DFT results

Q: What does DFT-r2SCAN give for Ni5Cu (P4/mmm)?
A: The elastic constant (C11) is 366 GPa, the elastic constant (C12) is 94.0 GPa, the elastic constant (C13) is 170 GPa, the elastic constant (C33) is 281 GPa, the elastic constant (C44) is 134 GPa and the elastic constant (C66) is 59.8 GPa.

Task: estimate the DFT-r2SCAN result for LaPt3Si2 (C2/m).
Answer: elastic constant (C46) 3.0 GPa

Task: estimate the DFT-r2SCAN result for MnPd2Au6 (C2/m).
Answer: elastic constant (C46) 0.2 GPa

Task: estimate the DFT-r2SCAN result for La2MnRh2 (Immm).
Answer: elastic constant (C44) 10.6 GPa, elastic constant (C55) 7.0 GPa and elastic constant (C66) 13.2 GPa

Task: estimate the r2SCAN+rVV10 result for SrCaAuAs (F-43m).
Answer: elastic constant (C11) 118 GPa, elastic constant (C12) 21.0 GPa and elastic constant (C44) 20.5 GPa

Task: estimate the DFT-r2SCAN result for Y2Pd3Au2 (C2/m).
Answer: elastic constant (C46) -1.8 GPa

Task: estimate the r2SCAN+U result for Ca2NiWO6 (P21/c).
Answer: elastic constant (C46) 0.7 GPa

Task: estimate the DFT-r2SCAN result for Al2Te4O11 (P21/c).
Answer: elastic constant (C11) 122 GPa, elastic constant (C12) 18.2 GPa, elastic constant (C13) 16.1 GPa, elastic constant (C22) 126 GPa, elastic constant (C23) 66.4 GPa and elastic constant (C33) 137 GPa

Q: What does DFT-r2SCAN give for NaZnPO4 (P21/c)?
A: The elastic constant (C11) is 77.9 GPa, the elastic constant (C12) is 34.1 GPa, the elastic constant (C13) is 43.8 GPa, the elastic constant (C22) is 64.4 GPa, the elastic constant (C23) is 44.4 GPa and the elastic constant (C33) is 97.2 GPa.

Task: estimate the r2SCAN+rVV10 result for SrHfTe3 (C2/m).
Answer: elastic constant (C44) 14.3 GPa, elastic constant (C55) 14.3 GPa, elastic constant (C66) 22.8 GPa, elastic constant (C15) -6.8 GPa, elastic constant (C25) 4.0 GPa and elastic constant (C35) -0.2 GPa

Task: estimate the DFT-r2SCAN result for LiYbSb (Pnma).
Answer: elastic constant (C44) 41.5 GPa, elastic constant (C55) 30.7 GPa and elastic constant (C66) 40.0 GPa

Task: estimate the DFT-r2SCAN result for ZrTa2Nb2 (R-3m).
Answer: elastic constant (C11) 209 GPa, elastic constant (C12) 128 GPa, elastic constant (C13) 144 GPa, elastic constant (C33) 192 GPa, elastic constant (C44) 36.5 GPa and elastic constant (C14) 0.0 GPa